Task: estimate the r2SCAN meta-GGA result for CaNbF6 (C2).
Answer: me* at 3° from c 12 m_e

Task: estimate the r2SCAN+rVV10 result for AgISrTe (R-3m, rhombohedral).
Answer: ab-plane effective electron mass 0.24 m_e and electron effective mass along [001] 0.79 m_e

Q: What does r2SCAN+rVV10 give for KRb2Se4Ta (I-42m, tetragonal)?
A: The ab-plane effective electron mass is 0.98 m_e and the electron effective mass along [001] is 1.1 m_e.

Q: What does r2SCAN meta-GGA give for AlAsCa2Ge (P2_1/m, monoclinic)?
A: The electron effective mass me* along the b direction is 0.15 m_e, the conduction-band effective mass at 10° from the normal to the (001) plane is 0.47 m_e and the effective electron mass at 10° to the a direction is 1.3 m_e.

Task: estimate the r2SCAN+U result for Fe2InO4 (Cm).
Answer: electron effective mass me* along the b direction 1.1 m_e, me* at 13° from c 1.1 m_e and electron mass in a direction 13° away from the perpendicular to the b–c plane 1.7 m_e

Task: estimate the r2SCAN meta-GGA result for PbTiTeO6 (P-31c).
Answer: ab-plane effective electron mass 0.60 m_e and electron effective mass along [001] 1.5 m_e

Task: estimate the r2SCAN meta-GGA result for Cs2RbVO4 (P21/m).
Answer: electron effective mass me* along the b direction 1.6 m_e, effective electron mass at 4° to the a direction 2.2 m_e and conduction-band effective mass at 4° from the normal to the (001) plane 3.3 m_e

Q: What does r2SCAN meta-GGA give for AmNbO4 (P2/c, monoclinic)?
A: The effective electron mass at 15° to the a direction is 4.0 m_e and the conduction-band effective mass at 15° from the normal to the (001) plane is 14 m_e.

Task: estimate the r2SCAN meta-GGA result for F6PtSc (P-1, triclinic).
Answer: effective electron mass at 4° to the [101] direction 2.2 m_e, effective electron mass at 10° to the [10−1] direction 3.7 m_e and electron effective mass m* along a direction tilted 4° from the reciprocal axis b* 28 m_e

Q: What does r2SCAN+rVV10 give for ordered W0.25Mo0.75S2 (P-6m2, hexagonal)?
A: The ab-plane effective electron mass is 0.60 m_e and the electron effective mass along [001] is 1.6 m_e.

Task: estimate the r2SCAN meta-GGA result for HfO4Sr2 (Pbam, orthorhombic).
Answer: electron effective mass along [001] 0.40 m_e, electron effective mass along a 0.74 m_e and electron effective mass me* along the b direction 0.90 m_e

Q: What does r2SCAN+U give for CrFeLi2O8P2 (P2_1/m, monoclinic)?
A: The electron effective mass me* along the b direction is 2.8 m_e.

Task: estimate the r2SCAN+U result for F6MnNb (P-1, triclinic).
Answer: conduction-band effective mass at 35° from the normal to the (001) plane 30 m_e and me* at 30° from c 45 m_e

Q: What does r2SCAN+rVV10 give for K2PbPuSe4 (P2/m, monoclinic)?
A: The electron effective mass me* along the b direction is 3.0 m_e and the electron effective mass along [001] is 15 m_e.

Task: estimate the r2SCAN+rVV10 result for KAu3S2 (P-3m1).
Answer: ab-plane effective electron mass 0.33 m_e and electron effective mass along [001] 1.1 m_e

Task: estimate the r2SCAN+rVV10 result for Cl5K2LiSr (Cmc2_1, orthorhombic).
Answer: electron effective mass along a 0.48 m_e, electron effective mass along [001] 0.75 m_e and electron effective mass me* along the b direction 11 m_e

Task: estimate the r2SCAN meta-GGA result for orthorhombic perovskite O3PrRu.
Answer: electron effective mass along a 2.4 m_e, electron effective mass me* along the b direction 2.5 m_e and electron effective mass along [001] 3.3 m_e

Q: What does r2SCAN meta-GGA give for O8Sn3Sr2 (P6_3mc, hexagonal)?
A: The ab-plane effective electron mass is 0.32 m_e and the electron effective mass along [001] is 0.49 m_e.

Q: What does r2SCAN+rVV10 give for As2S5 (C2/c, monoclinic)?
A: The me* at 7° from c is 0.55 m_e, the electron mass in a direction 7° away from the perpendicular to the b–c plane is 2.9 m_e and the electron effective mass me* along the b direction is 4.0 m_e.

Q: What does r2SCAN+rVV10 give for C13H14N6O3 (P-1, triclinic)?
A: The me* at 12° from b is 14 m_e and the effective electron mass at 20° to the [101] direction is 46 m_e.

Q: What does r2SCAN+rVV10 give for ordered K0.5Na0.5GeCl3 (C2/c, monoclinic)?
A: The electron mass in a direction 8° away from the perpendicular to the b–c plane is 1.1 m_e, the electron effective mass me* along the b direction is 1.5 m_e and the me* at 8° from c is 3.5 m_e.

Q: What does r2SCAN+U give for K2CrH2F8 (P21/c)?
A: The electron effective mass along a is 13 m_e.

Task: estimate the r2SCAN meta-GGA result for K3Np(PO4)2 (P21/m).
Answer: electron effective mass me* along the b direction 8.7 m_e

Task: estimate the r2SCAN+rVV10 result for Ag2Se4W (I-42m, tetragonal).
Answer: ab-plane effective electron mass 2.7 m_e and electron effective mass along [001] 0.86 m_e

Task: estimate the r2SCAN+U result for SrNiTi(PO4)3 (R3).
Answer: ab-plane effective electron mass 5.1 m_e and electron effective mass along [001] 2.3 m_e

Task: estimate the r2SCAN+rVV10 result for C28H18Cl6 (P-1).
Answer: effective electron mass at 17° to the a direction 2.2 m_e, effective electron mass at 13° to the [1−10] direction 5.6 m_e and conduction-band effective mass at 10° from the normal to the (001) plane 19 m_e

Q: What does r2SCAN meta-GGA give for BaF6Zr (R-3m, rhombohedral)?
A: The ab-plane effective electron mass is 10 m_e and the electron effective mass along [001] is 9.1 m_e.

Q: What does r2SCAN+rVV10 give for C8H20Ga2O2 (P-1, triclinic)?
A: The conduction-band effective mass at 10° from the normal to the (001) plane is 0.66 m_e, the electron mass in a direction 16° away from the perpendicular to the b–c plane is 0.72 m_e and the me* at 16° from b is 1.0 m_e.

Task: estimate the r2SCAN meta-GGA result for La2O12W3 (C2/c, monoclinic).
Answer: me* at 23° from c 1.7 m_e, electron effective mass me* along the b direction 2.5 m_e and electron mass in a direction 23° away from the perpendicular to the b–c plane 3.2 m_e

Q: What does r2SCAN meta-GGA give for K2SrGeO4 (I-4)?
A: The ab-plane effective electron mass is 0.45 m_e and the electron effective mass along [001] is 0.43 m_e.

Task: estimate the r2SCAN meta-GGA result for O5PbTlV (C2/c, monoclinic).
Answer: me* at 6° from c 0.50 m_e, electron effective mass me* along the b direction 1.5 m_e and electron mass in a direction 6° away from the perpendicular to the b–c plane 2.0 m_e

Task: estimate the r2SCAN+U result for MgMn4Si8O22 (P1).
Answer: electron effective mass along [001] 5.6 m_e